Calculated properties

GGA-PBEsol predicts that the band of the wag of H bonded to B and Ru (the lower in wavenumber of 2 such; one mode per cell) at the reacting site after the step BH3 → BH2* + H* on clean Ru(0001) (1.0 nm² cell) (remark: not checked against measurements; the product may have lower forms) has a per-cell infrared absorption intensity for light polarized normal to the surface of 0.0 km/mol.